At the BEEF-vdW on rescaled rev-vdW-DF2 geometries level, Ga substituting for one Sc atom at a depth of 2.6 Å in Sc-terminated ScSi(010) (axis convention c < a < b) (remark: the same calculation in rev-vdW-DF2 missed its lab check on pure metals; run without spin, though it may be magnetic) shows a reaction energy of Ga-for-Sc substitution by GaH3 gas, with 3/2 H2(g) and solid Sc as by-products of 1.42 eV.
According to rev-vdW-DF2 with HSE06 band edges, S on As's site in InAl3As4 (P-43m) (an ordered alloy, with the pure elements as reservoirs) (remark: not checked against measurements) has a defect formation energy E^f for a mid-gap Fermi level of -0.50 eV and a favored charge state for the Fermi level at the gap center of 1 e.
At the HSE06 level, O-site N near the a-HfO2/a-InGa3Zn2O8 interface (layer: amorphous InGa3Zn2O8, distance from interface 1: 0.1 Å, bonded atoms: 2 Hf + 1 In) (remark: one site in one model; this method missed its lab check) shows an isotropic 14N hyperfine parameter at the most spin-polarized atom in charge state +3 of 20.2 MHz.
According to r²SCAN, PtAl2 (platinum dialuminide) (Fm-3m, no. 225) (fluorite structure, [100] tension at a constant hydrostatic pressure of 8 GPa, other stress components relaxed, stress and strain relative to the hydrostatic state) (remark: past the first instability in r2SCAN) has a true stress at 55% elongation of 46.9 GPa, a true stress at 57.5% elongation of 47.0 GPa, a true stress at 60% elongation of 46.7 GPa, a true stress at 62.5% elongation of 46.1 GPa and a true stress at 65% elongation of 45.0 GPa.
At the r2SCAN-D4/SMD//B3LYP-D4 level, the scission of the Si-N bond of Si(OH)3-NHSiF3 (a Si3N4 model cluster) by OH⁻ in aqueous solution (microsolvated by 3 extra waters, 1 mol/L etchant, associative route) (remark: this method missed its lab check) shows an activation free energy ΔG‡ from the isolated reactants to TS1 at 25 °C (H transfer with formation of the Si-O bond) of 33.4 kJ/mol, a G(adduct intermediate) − G(separated reactants) at 25 °C of 3.8 kJ/mol and a Gibbs free energy change from the separated reactants to the product complex at 25 °C of -43.6 kJ/mol.
At the r²SCAN level, In vacancy with 2 added H atoms near the amorphous HfO2/amorphous In2O3 interface (in the amorphous In2O3, 3.0 Å away from interface 1) (remark: one site in one model; includes a wider rearrangement of the stack; not checked against measurements) shows an energy gained by binding 2 separate interstitial H atoms from 4.9 Å into a-In2O3 (positive if bound), E_F at the top of the a-In2O3 valence band of -0.83 eV, a H binding energy, positive when bound, referenced to 2 separate H_i 4.9 Å into a-In2O3, E_F at mid-gap of a-In2O3 of 0.27 eV and a binding energy relative to 2 separated H interstitials 4.9 Å deep in amorphous In2O3 (positive for binding), with the Fermi level at the a-In2O3 CBM of 0.58 eV.
At the HSE06 on r2SCAN geometries level, a Zn atom (bonded to 3 O; 3.01 Å from the defect) at an O vacancy holding one H (charge -1; as H on metal; the missing O was bonded to 1 In, 1 Ga and 2 Zn; nearest metals In at 1.7 Å, Zn at 2.1 Å, Zn at 2.2 Å, Ga at 2.6 Å and Ga at 3.5 Å) in non-crystalline In–Ga–Zn oxide with [In]:[Ga]:[Zn] = 1:1:2 (remark: such values missed their lab check; a learned potential made the glass; metals trap two of the electrons, and in HSE06 such forms are almost never as stable as charge +1) shows a QCC C_Q for Zn-67 of 54.4 MHz.
At the PBE0-D3(BJ)//ωB97X-D3(BJ) level, the gas-phase dissociative electron attachment e⁻ + AsMe2(OtBu) → AsMe(OtBu)⁻ + CH3 (remark: not checked against measurements) shows a thermochemical threshold at 0 K of 1.95 eV.
According to r2SCAN on r2SCAN+rVV10 geometries, a self-supporting (101)-cut sheet of tetragonal anatase (I41/amd) TiO2 made up of 6 layers of cations (2×1 cell, bare, 2 Sc_Ti + 1 V_O per 39 Å² cell, dopants in the second cation layer) (remark: not checked against measurements) has a solution energy (taking up bixbyite Sc2O3 and giving off rutile TiO2) of 0.966 eV per Sc and a doping-induced change in the vacuum level difference (dopant-side surface minus opposite surface) of -0.53 eV.
According to ωB97X-D3(BJ), the transition state for gas-phase addition of BCl3 to VOCl3 to form V(BCl2O)Cl4 (spin multiplicity 1, reaction step 1/2) has an imaginary-mode wavenumber (magnitude) of 23 1/cm and a net Hirshfeld charge on the first reactant moiety of 0.08 e.
At the ωB97M-V//ωB97X-D3(BJ) level, the gas-phase dissociation Ni(CO)2(NCMe) → Ni(CO)2 + MeCN (NCMe: acetonitrile) (remark: not checked against measurements) shows an energy required to break the bond at T = 0 K of 0.95 eV.
According to r2SCAN+rVV10, polar orthorhombic (Pca21) Hf0.5Zr0.5O2 with Lu on 6.25% of the cation sites and compensating vacancies on 1.56% of the O sites ((111) film, -2% biaxial strain, Hf15Zr15Lu2O63 SQS cell, homogeneous polarization switching via the tetragonal phase) has an average volume per cation in the transition-state structure of 33.28 Å³ and a computed band gap (at the transition state) of 4.16 eV.
According to r²SCAN, substitutionally Mo-doped MgZnO2 (Pmc21, 12.5% of Zn sites, 2.6×10²¹ cm⁻³) (ordered alloy, periodic array of neutral dopants, at the undoped r2SCAN lattice, site symmetry m) (remark: not checked against measurements; the host is distorted throughout the cell; another form is close in energy, and other methods may prefer it) has a mean NN distance d_NN of Mo of 2.021 Å, a smallest interatomic separation between Mo and its nearest neighbors (NN) of 1.896 Å, a maximum nearest-neighbor (NN) distance d_max of Mo of 2.197 Å, an off-centre displacement of molybdenum of 0.31 Å, a supercell magnetic moment per dopant atom of 2 μ_B and an average nearest-neighbor distance of the replaced atom in the undoped crystal of 1.982 Å.
At the harmonic transition-state theory on RPBE//rev-vdW-DF2 level, the reaction SiHCl3* → SiHCl2* + Cl* on Si-terminated MnP-type RhSi(011) (axes b < a < c) precovered with 3.8 CH2CHCH2 per nm² (periodic surface cell of 1.58 square nanometres) (remark: the layer has a lower arrangement that the search missed; the layer rearranges into a higher form than its reference, and a lower one may exist; any barrier to entering the layer is left out; the saddle is mainly another motion than the bond's breaking; may be too fast, as any rise to the separated fragments isn't counted; further bonds break past the saddle) shows a log10 γ (reaction probability per gas-phase collision with the surface, no blocking by the layer, 300 °C) of -12.3.
At the RPBE ΔSCF on r2SCAN+rVV10 geometries level, a C atom (bonded to 3 H and C; one of 4 alike) of intact adsorbed SiH2(NEt2)2 on pristine Cu(111) (at a coverage of 0.67/nm²) (remark: its lab check passed, but had no case like this; the hole is probably overscreened in this small cell; a charge-transfer final state, so the main line may lie higher) shows an E_B(C 1s) (E_F = 0, calibrated to one experimental line) of 285.46 eV.
At the rev-vdW-DF2 level, a bilayer of α-In2Se3-type In2S3 (fourfold side up) on α-In2Se3-type In2S3 (fourfold side down) sliding from AbBcA BaCcB to AbBcA CbAaC stacking (at -4% biaxial strain, sites lettered from the bottom, anions in capitals) (remark: not checked against measurements; a layer's own planes slip at some shifts, so it may keep its form only by symmetry; this method probably binds layers somewhat too strongly; a change to the β form may be easier than sliding) shows an interlayer slip barrier of 16.77 meV per unit cell and an area-normalised energy barrier to interlayer sliding of 1.388 meV/Å^2.